Calculated properties

Q: What does GGA-PBEsol give for the zinc blende TaC(110) surface (5.0 Å film) (remark: doubtful)?
A: The electronic density of states near the Fermi level (within about 0.2 eV) is 0.270 states/eV per atom.

Q: What does GGA-PBEsol give for the hexagonal Nb3 S4(0001) surface in P6₃/m (6.7 Å film)?
A: The electronic density of states near the Fermi level (within about 0.2 eV) is 0.532 states/eV per atom.

Task: estimate the GGA-PBEsol result for the tetragonal Cr1 N2 Ti1(110) surface in P4/mmm (4.2 Å film).
Answer: electronic density of states near the Fermi level (within about 0.2 eV) 0.515 states/eV per atom, spin polarization near the Fermi level 16.94 % and maximum local spin moment 1.903 μB

Task: estimate the GGA-PBEsol result for the (010) surface of HfZrMo2C4 in C2/m (4.7 Å film).
Answer: electronic density of states near the Fermi level (within about 0.2 eV) 0.393 states/eV per atom

Q: What does GGA-PBEsol give for orthorhombic Hf2 N5 Ti3 in Immm?
A: The electronic density of states near the Fermi level (within about 0.2 eV) is 0.360 states/eV per atom.

Task: estimate the r²SCAN result for the alpha-Hf(101̄0) surface (13.7 Å film).
Answer: electronic density of states near the Fermi level (within about 0.2 eV) 1.110 states/eV per atom

Task: estimate the GGA-PBE result for the orthorhombic Ge1 Zr1(100) surface in Pnma (10.5 Å film).
Answer: electronic density of states near the Fermi level (within about 0.2 eV) 0.565 states/eV per atom

Q: What does GGA-PBE give for the orthorhombic Ge2 Ni1 Pd1(100) surface in Pmn2₁ (7.1 Å film)?
A: The electronic density of states near the Fermi level (within about 0.2 eV) is 0.459 states/eV per atom.

Task: estimate the r²SCAN+rVV10+SOC result for a 2D form of monoclinic S2 Se2 Sn1 Zr1 in P2/m (3 layers) (remark: doubtful).
Answer: electronic density of states near the Fermi level (within about 0.2 eV) 0.085 states/eV per atom

Q: What does GGA-PBE give for the tetragonal C1 Ge2 Pb2 Sn1(100) surface in I4̄m2 (4.2 Å film) (remark: doubtful)?
A: The electronic density of states near the Fermi level (within about 0.2 eV) is 0.079 states/eV per atom.

Task: estimate the GGA-PBE result for the tetragonal Cu1 In4 Li1(100) surface in I422 (10.1 Å film) (remark: doubtful).
Answer: electronic density of states near the Fermi level (within about 0.2 eV) 0.456 states/eV per atom

Task: estimate the GGA-PBE result for the (110) surface of CsCl-type MgRh in Pm-3m (10.9 Å film).
Answer: electronic density of states near the Fermi level (within about 0.2 eV) 0.827 states/eV per atom

Q: What does vdW-DF-cx give for rutile IrO₂?
A: The electronic density of states near the Fermi level (within about 0.2 eV) is 0.472 states/eV per atom.

Task: estimate the revPBE result for the monoclinic Ge2 Si2 Ti1 V1(100) surface in C2 (4.2 Å film).
Answer: electronic density of states near the Fermi level (within about 0.2 eV) 0.552 states/eV per atom

Q: What does GGA-PBEsol give for the trigonal Au1 Pd2 Sn2(112̄0) surface in P3m1 (8.9 Å film) (remark: doubtful)?
A: The electronic density of states near the Fermi level (within about 0.2 eV) is 0.450 states/eV per atom.

Task: estimate the WC result for the tetragonal Pd2 Pt1(001) surface in I4/mmm (17.8 Å film).
Answer: electronic density of states near the Fermi level (within about 0.2 eV) 2.136 states/eV per atom

Task: estimate the GGA-PBEsol result for the tetragonal C1 N1 Ti2(110) surface in P4/mmm (4.2 Å film).
Answer: electronic density of states near the Fermi level (within about 0.2 eV) 0.358 states/eV per atom

Q: What does optB88-vdW give for monoclinic Hf1 S4 V1 in C2/m?
A: The electronic density of states near the Fermi level (within about 0.2 eV) is 0.485 states/eV per atom, the spin polarization near the Fermi level is 81.63 % and the maximum local spin moment is 1.000 μB.

Task: estimate the LDA result for a (111)-oriented film of Ni (about 10 Å thick, with Fe for the outermost Ni).
Answer: electronic density of states near the Fermi level (within about 0.2 eV) 1.465 states/eV per atom, spin polarization near the Fermi level -59.41 % and maximum local spin moment 2.372 μB

Q: What does RPBE give for RhSi in P21/c?
A: The electronic density of states near the Fermi level (within about 0.2 eV) is 0.098 states/eV per atom.

Task: estimate the LDA result for MoSiO4 in Cmmm.
Answer: electronic density of states near the Fermi level (within about 0.2 eV) 0.343 states/eV per atom

Q: What does LDA give for hexagonal Al1 Au2 Sn1 in P6̄m2?
A: The electronic density of states near the Fermi level (within about 0.2 eV) is 0.284 states/eV per atom and the average electron speed at the Fermi level is 10.73 10⁵ m/s.

Q: What does WC give for the (0001) surface of Lu in P63/mmc (10.9 Å film)?
A: The electronic density of states near the Fermi level (within about 0.2 eV) is 2.269 states/eV per atom.

Q: What does revPBE give for tetragonal Al1 Cu1 in P4/mmm?
A: The electronic density of states near the Fermi level (within about 0.2 eV) is 0.347 states/eV per atom.

Q: What does GGA-PBE give for the (100) surface of AgCoGaO3 in Pmn21 (8.0 Å film)?
A: The electronic density of states near the Fermi level (within about 0.2 eV) is 0.313 states/eV per atom, the spin polarization near the Fermi level is -80.98 % and the maximum local spin moment is 2.479 μB.

Task: estimate the GGA-PBE result for the rock salt InN(001) surface in Fm3̄m (9.4 Å film) (remark: doubtful).
Answer: electronic density of states near the Fermi level (within about 0.2 eV) 0.084 states/eV per atom

Q: What does GGA-PBEsol give for the trigonal C1 Ge7(112̄0) surface in P3m1 (5.7 Å film)?
A: The electronic density of states near the Fermi level (within about 0.2 eV) is 0.210 states/eV per atom.

Q: What does revPBE give for a (111) film of Mg3Cd (about 8 Å thick, with Bi for the outermost Cd) (remark: doubtful)?
A: The electronic density of states near the Fermi level (within about 0.2 eV) is 0.355 states/eV per atom.

Q: What does GGA-PBEsol give for rhombohedral Hg2 S1 Te1 in R3m?
A: The electronic density of states near the Fermi level (within about 0.2 eV) is 0.088 states/eV per atom.

Task: estimate the rev-vdW-DF2 result for monoclinic Nb1 Te4 W1 in Cm.
Answer: electronic density of states near the Fermi level (within about 0.2 eV) 0.509 states/eV per atom

Task: estimate the GGA-PBEsol result for VPt3 in Pm-3m.
Answer: electronic density of states near the Fermi level (within about 0.2 eV) 1.070 states/eV per atom, spin polarization near the Fermi level 73.11 % and maximum local spin moment 1.377 μB
Measurements on VPt3 (phase not stated) find an ordered moment of 1 μB (for V, 1.7 K, atomically ordered).

Task: estimate the PW91 result for a (100)-oriented film of Mo1 Si4 W1 (about 8 Å thick ({001} on the underlying tetragonal axes), with Al for the outermost Si).
Answer: electronic density of states near the Fermi level (within about 0.2 eV) 0.746 states/eV per atom